Calculated properties

4H-SiC (space group P63mc), C on Si's site next to Mg on Si's site, 4H polytype, charge 0, spin 1, on the hexagonal site of Si and the quasi-cubic site of Si, about C1 symmetry by HSE06 hybrid DFT (remark: the ground state is unsure) => net spin magnetization summed over all C sites 1.88 electrons, net spin magnetization summed over all Mg sites 0.05 electrons, net spin magnetization summed over all Si sites 0.07 electrons